MnTe$_2$ (P$\bar{3}$m1) / SCAN+rVV10 / density of states within about 0.4 eV of the Fermi energy 0.369 states/eV per atom / spin polarization near the Fermi level 70.01 % / highest spin moment of any atom 3.782 μB; vs measured: MnTe2 (cubic, Pa-3): ordered moment 5 μB (for Mn, 4.2 K)
WRh$_2$Co (Ama2) / HSE / density of states within about 0.4 eV of the Fermi energy 0.418 states/eV per atom / spin polarization near the Fermi level 15.54 % / highest spin moment of any atom 1.935 μB